Computed values

Task: estimate the HISS result for a neutral Mg monovacancy (V_Mg) (next to 10 Mg and 2 Zn) in Mg₁₄ZnGa (P6̄m2) (supercell size: 48 atoms) (remark: doubtful).
Answer: N(E) within ~0.4 eV of E_F 0.296 states/eV per atom

Task: estimate the DFT-HSE06 result for the (11-20) surface of YbAl2Si2 (P-3m1) (4.1 Å film).
Answer: VBM depth below vacuum 4.60 eV